First-principles data

According to binary-encounter-Bethe (BEB) theory on G0W0 levels//ωB97X-D3(BJ), gaseous Rh(allyl)3 (name: tris(allyl)rhodium) (remark: not checked against measurements) has a total electron-impact ionization cross section at 50 eV of 31.7 Å², a total electron-impact ionization cross section at 70 eV of 33.0 Å², a total electron-impact ionization cross section at 100 eV of 31.8 Å², a total electron-impact ionization cross section at 200 eV of 25.0 Å², a total electron-impact ionization cross section at 500 eV of 14.6 Å² and a total electron-impact ionization cross section at 1000 eV of 8.84 Å².
At the binary-encounter-Bethe (BEB) theory on G0W0 levels//ωB97X-D3(BJ) level, gaseous SiCl2(PMe3) (name: dichloro(trimethylphosphine)silicon) (remark: not checked against measurements) shows a total electron-impact ionization cross section at 50 eV of 23.8 Å², a total electron-impact ionization cross section at 70 eV of 24.3 Å², a total electron-impact ionization cross section at 100 eV of 22.9 Å², a total electron-impact ionization cross section at 200 eV of 17.4 Å², a total electron-impact ionization cross section at 500 eV of 9.83 Å² and a total electron-impact ionization cross section at 1000 eV of 5.86 Å².
According to binary-encounter-Bethe (BEB) theory on G0W0 levels//ωB97X-D3(BJ), gaseous HfCpBr (name: bromo(cyclopentadienyl)hafnium) (remark: not checked against measurements; a ground state's spin is unsure; spin-contaminated) has a total electron-impact ionization cross section at 50 eV of 21.6 Å², a total electron-impact ionization cross section at 70 eV of 22.0 Å², a total electron-impact ionization cross section at 100 eV of 20.7 Å², a total electron-impact ionization cross section at 200 eV of 15.8 Å², a total electron-impact ionization cross section at 500 eV of 9.05 Å² and a total electron-impact ionization cross section at 1000 eV of 5.43 Å².
At the binary-encounter-Bethe (BEB) theory on G0W0 levels//ωB97X-D3(BJ) level, gaseous BMe(NMe2)2 (name: bis(dimethylamino)(methyl)borane) (remark: not checked against measurements) shows a total electron-impact ionization cross section at 50 eV of 21.3 Å², a total electron-impact ionization cross section at 70 eV of 22.5 Å², a total electron-impact ionization cross section at 100 eV of 21.9 Å², a total electron-impact ionization cross section at 200 eV of 17.2 Å², a total electron-impact ionization cross section at 500 eV of 10.1 Å² and a total electron-impact ionization cross section at 1000 eV of 6.08 Å².
According to binary-encounter-Bethe (BEB) theory on G0W0 levels//ωB97X-D3(BJ), gaseous Cu(acac)(PMe3) (name: (acetylacetonato)(trimethylphosphine)copper) (remark: not checked against measurements) has a total electron-impact ionization cross section at 50 eV of 31.4 Å², a total electron-impact ionization cross section at 70 eV of 33.7 Å², a total electron-impact ionization cross section at 100 eV of 33.4 Å², a total electron-impact ionization cross section at 200 eV of 27.7 Å², a total electron-impact ionization cross section at 500 eV of 17.1 Å² and a total electron-impact ionization cross section at 1000 eV of 10.6 Å².
According to binary-encounter-Bethe (BEB) theory on G0W0 levels//ωB97X-D3(BJ), gaseous TeMePh (name: methyl(phenyl)tellurium) (remark: not checked against measurements) has a total electron-impact ionization cross section at 50 eV of 22.6 Å², a total electron-impact ionization cross section at 70 eV of 23.1 Å², a total electron-impact ionization cross section at 100 eV of 21.9 Å², a total electron-impact ionization cross section at 200 eV of 16.7 Å², a total electron-impact ionization cross section at 500 eV of 9.56 Å² and a total electron-impact ionization cross section at 1000 eV of 5.73 Å².
According to binary-encounter-Bethe (BEB) theory on G0W0 levels//ωB97X-D3(BJ), gaseous NbO2 (name: niobium dioxide) (remark: not checked against measurements) has a total electron-impact ionization cross section at 50 eV of 7.88 Å², a total electron-impact ionization cross section at 70 eV of 8.44 Å², a total electron-impact ionization cross section at 100 eV of 8.39 Å², a total electron-impact ionization cross section at 200 eV of 6.96 Å², a total electron-impact ionization cross section at 500 eV of 4.25 Å² and a total electron-impact ionization cross section at 1000 eV of 2.62 Å².
According to binary-encounter-Bethe (BEB) theory on G0W0 levels//ωB97X-D3(BJ), gaseous Zr(NEt2) (name: (diethylamido)zirconium) (remark: not checked against measurements; a ground state's spin is unsure) has a total electron-impact ionization cross section at 50 eV of 21.4 Å², a total electron-impact ionization cross section at 70 eV of 21.7 Å², a total electron-impact ionization cross section at 100 eV of 20.4 Å², a total electron-impact ionization cross section at 200 eV of 15.6 Å², a total electron-impact ionization cross section at 500 eV of 8.97 Å² and a total electron-impact ionization cross section at 1000 eV of 5.39 Å².